Computed values

Formula & Symmetry & System & Theory & Calculated lowest direct band-gap energy E_dir [eV] \\
\hline
CdZnS2 & #115 & (110) biaxial strain, ε_∥ = +1%, ε_⊥ = 0 & GW (G0W0@PBE) & 2.095 \\
InGaS2 & - & sheet & HSE06@PBE & 3.075 \\
SrBaHf2O6 & #123 & (110) biaxial strain, ε_∥ = +1.6%, ε_⊥ = 0 & PBE0@PBE & 6.239 \\
Sb4Se3Te3 & #2 & (001) biaxial strain, ε_∥ = +2%, ε_⊥ = 0 & HSEsol & 0.154 \\